DFT results

Q: What does r²SCAN+rVV10 give for a Ge atom (bonded to 4 H) of intact adsorbed GeH4 on bare m-HfO2(001) surface (surface coverage 0.95 nm⁻²) (remark: the surface is metastable, as it has a lower form; at best metastable, as a reacted form is lower)?
A: The shortest bond length Ge-H is 1.51 Å, the longest bond length Ge-H is 1.56 Å and the height above the adsorbate-free surface's top heavy atom is 2.1 Å.